Ga3CuAs2Se2 (P-4m2), nitrogen atom occupying a selenium lattice site, growth conditions most conducive to defect formation; r2SCAN with HSE06 band edges; formation energy with the Fermi level at midgap: 2.30 eV
GeSb6Te10 (R-3m); r2SCAN+rVV10; density of states at the Fermi level with spin-orbit coupling: 0.005 per eV per atom
HfMg2O4 (C2/m), hydrogen interstitial; DD-RSH-CAM; transition level (+/-) above Ev: 5.32 eV; transition level (+/-) below Ec: 2.11 eV
MgZnO2 (P3m1), Zn vacancy; r2SCAN with HSE06 band edges (remark: further charges may be stable); double acceptor level (-/2-) above Ev: 2.22 eV; double acceptor level (-/2-) below Ec: 1.31 eV
delafossite InAgO2, promethium atom occupying a silver lattice site; r2SCAN with HSE06 band edges (remark: further charges may be stable; 4f levels left out); double donor level (2+/+) above Ev: 1.37 eV; double donor level (2+/+) below Ec: 0.25 eV; donor level (+/0) above Ev: 1.56 eV; donor level (+/0) below Ec: 0.06 eV
murdochite-type MnNi6O8; r2SCAN+U; nearest-neighbour bond length d(Mn–O): 1.91 Å; nearest-neighbour bond length d(Ni–O): 2.08 Å
Pt5MgP (P4/mmm), neutral missing magnesium atom, Mg-rich; r²SCAN; formation energy E_f: 3.9 eV
CdVI4 (C2/m); r2SCAN+U+rVV10; electron affinity of an isolated layer: 3.80 eV; vertical distance between the top and bottom atoms of a layer: 3.37 Å; strain ε of the layer when freed from the bulk: 0.0 %; d_interlayer (bulk): 6.81 Å; shortest distance between atoms in adjacent layers: 4.17 Å